Calculated properties

Ni3Sn (space group I4/mmm, no. 139), substitutional Bi impurity at the Sn site (Bi(Sn)), 1 out of 8 | r2SCAN | substitution energy: 1.4 eV
ZnInF6(11-20) surface (space group R-3, no. 148), film 5.3 angstroms in thickness | HSE06 | electronic density of states near the Fermi level (within about 0.2 eV): 0.618 states/eV per atom
KUF6(11-20) surface (space group R-3, no. 148), film 3.8 angstroms in thickness | HSE06 | ionisation energy: 8.3 eV
MgHg4SeTe4(0 1 0) surface (space group Imm2, no. 44), film 9.1 angstroms in thickness | PBEsol (remark: doubtful: the cells may differ in a second way, such as a distortion that only some of them made, so their differences needn't come from the stated change) | calculated minimum direct band gap: 0.630 eV